Within DFT-PBEsol, Cu₄SnGeS₆ [Cm] (+3% biaxial strain in (100), no Poisson relaxation) (remark: without LO-TO splitting) is found to have a highest Γ-point phonon frequency of 333 cm^-1.
Ti₂NiAl₈ [P4/mmm] was studied in DFT-HSE06, where its C33 equals 189.3 GPa, its C44 equals 67.30 GPa, its Voigt-Reuss-Hill Poisson ratio ν_VRH equals 0.258, its speed of sound (longitudinal, polycrystalline) equals 7.543 km/s, its S-wave velocity of the polycrystalline material equals 4.307 km/s and its θ_D from the mean sound velocity equals 574.0 K.
CrTiHfN3 [Imm2] was studied in DFT-PBEsol, where its calculated band gap E_g equals 0.0 eV.
Within HSE06+D3, COSe [R3m] is found to have a calculated direct gap E_g,dir of 5.475 eV.
Within DFT-PBEsol, BaPtZn₃ [I4mm] is found to have a frequency of the lowest Γ-point optical mode (negative values denote imaginary frequencies) of 62.80 cm^-1.
Within BEEF-vdW, Cd₅BeS₄Se₂ [Pmm2] is found to have an enthalpy of formation of -0.7 eV/atom.
Within DFT-r2SCAN, SrPdPt2O6 [Cmmm] (+1.5% biaxial strain in the (100) plane) is found to have a frequency of the lowest Γ-point optical mode (negative values denote imaginary frequencies) of 109.0 cm^-1.
Within OFR2, Y₂ZrScP₂ [Immm] is found to have an enthalpy of formation of -1.1 eV/atom.
Ca₆TiS₈ [Fm-3m] was studied in DFT-r2SCAN, where its frequency of the lowest Γ-point optical mode (negative values denote imaginary frequencies) equals 108.0 cm^-1.
Within MVS, CuHg₂GaSe₄ [I-42m] is found to have a m_h* (harmonic average over directions) of 0.267 mₑ.
Within DFT-r2SCAN, BaTi₂Ir₂ [I4/mmm] is found to have a frequency of the lowest Γ-point optical mode (negative values denote imaginary frequencies) of 91.16 cm^-1.
Within PET-MAD-S 1.6+D3(BJ) (machine-learned potential), ZnMoN₂ [P6₃/mmc] is found to have a bulk modulus B_0 of 287 GPa.